HSE06 gives tetragonal sodium lithium titanium sulfide (Na2Li2TiS4) (I-42m) a calculated bandgap energy of 3.74 eV.
a fit to the RPA's screening (on r²SCAN's bands) gives rhombohedral silicon sesquioxide (Si2O3) (R-3c) a screening wavenumber of 1.26 Å⁻¹.